Computed values

* ScIr2Ga7 in Fmmm, #69, mercury incorporated on the gallium sublattice (HgGa) (4-fold site), 1 in 21: r²SCAN lattice constant a 5.896 Å, lattice constant b 5.900 Å, lattice constant c 19.84 Å, mean distance from the doped site to its 2 nearest neighbours 2.730 Å, change in volume per atom 1.255 %
* Mo3ReS4Se4 in Imm2, #44, neutral missing molybdenum atom (VMo) (next to 3 S and 3 Se), 24-atom cell, from the pure elements: rVV10 formation energy 4.68 eV
* Cu3NiO4 in Fmmm, #69: PBEsol+SOC net magnetic moment 0.08 μB per atom
* Mg2Ta2Ir3 in R-3m, #166: r2SCAN+SOC density of states within about 0.4 eV of the Fermi level 0.339 states/eV per atom
* In15PdSb16 in I-43m: r²SCAN calculated gap between filled and empty levels 0.000 eV
* Y5PdIn4 in P4/mmm, #123: GGA-PBEsol calculated band gap 0.00 eV
* Ni6GeTe2 in I4mm, #107, (100) face, 3.7 Å film: HSEsol work function 4.76 eV
* ScZr5Zn4 in P4/mmm, #123: GGA-PBEsol (remark: without LO-TO splitting) highest zone-center phonon frequency 204 cm⁻¹